non-crystalline InGaZnO4 formed by cooling at 270 kelvin per picosecond, O atom (bonded to 2 In, 1 Ga and 1 Zn; 3.36 Å from the defect) at an O vacancy (charge 0; the missing O was bonded to 2 In and 2 Zn; nearest metals In at 1.4 Å, Zn at 2.0 Å, Zn at 2.0 Å, Zn at 3.3 Å and Ga at 3.3 Å); r2SCAN (remark: not checked against measurements; a learned potential made the glass; the structure isn't a minimum in HSE06; includes a lasting rearrangement of the glass; with the core hole its sign may differ); initial-state O 1s binding-energy shift (relative to its element's mean in the defect-free film) 0.67 eV; initial-state O 1s binding-energy shift (relative to the same atom without the defect) 0.04 eV